Simulation summary

DFT-HSE06 run on wurtzite ZnO, Ir substitutional on Zn (Ir_Zn) finished: displacement of Ir from the lattice site in charge state +1 = 0.35 Å